Simulation summary

compound & space group & functional & electron effective mass m* [m_e] \\
\hline
CaTi(BO$_{3}$)$_{2}$ & R-3, No. 148 & r²SCAN & 7.30 \\